Computed values

At the HSE06@PBE level, a 2D sheet of ZnGeBr6 (space group R3, no. 146) (3-layer-thick film) shows a calculated smallest direct gap of 2.406 eV. According to HSE06@PBE, Na3HF2 (space group C2/m, no. 12) has a calculated smallest direct gap of 5.385 eV.